According to r2SCAN+rVV10, the (10-12) face of B<sub>4</sub>TaV (P6/mmm) has a surface energy of 2.23 J/m².